DFT results

The reaction N-H* + GaMe3 → N-GaMe2* + CH4 (first ligand exchange) on α-cristobalite SiO$_{2}$(101) functionalized with 4.9 NH$_{2}$ groups per square nanometer (simulation box cross-sectional area: 1.63 nm2) was studied in transition-state theory on HSE06-D3(BJ)//r²SCAN+rVV10 with a ωB97M-V cluster correction (remark: r2SCAN+rVV10 missed its lab check on barriers; the surface is metastable, as it has a lower form), where its lg(k/s⁻¹) for passage over the barrier from the adsorbed state at 400 °C equals 1.5.
The band of the antisymmetric C-H stretch of CH3 bonded to C (6 modes per cell) at the reacting site before the step O-SiH2(NHtBu)* + H2O → O-SiH2(OH)* + tBuNH2 (earlier: SiH2(NHtBu)2 binds at O-H and loses NHtBu as tBuNH2) on amorphous InGaZnO$_{4}$ slab bearing 6.9 OH per square nanometer of surface (computational cell 1.2 nm² in area) was studied in rev-vdW-DF2 (remark: one small patch, and a learned potential made the glass), where its average length of the stretching bonds equals 1.103 angstrom.
Within optB88-vdW//rev-vdW-DF2, the dissociation of adsorbed CH$_{3}$NH into adsorbed CH$_{3}$N and H on Mo/Si-terminated tetragonal MoSi$_{2}$(110) (remark: the same calculation in rev-vdW-DF2 missed its lab check) is found to have an activation energy from the adsorbed reactant of 1.03 eV.
vacancy-compensated Al-doped ZnO in the layered hexagonal phase, kept flat, with 4.17% Al and 2.08% vacancies per cation site (no applied stress, one SQS realization with cell contents Zn$_{45}$Al$_{2}$O$_{48}$) was studied in DFT (LDA) (remark: not checked against measurements), where its relative energy with respect to the wurtzite phase equals 105.5 meV per formula unit.